Simulation summary

compound & symmetry & method & remark & ω$_{max}$(Γ) [1/cm] \\
\hline
Hf$_{3}$Pt$_{3}$Ge$_{2}$C & I-4m2 & PBEsol & without LO-TO splitting & 244 \\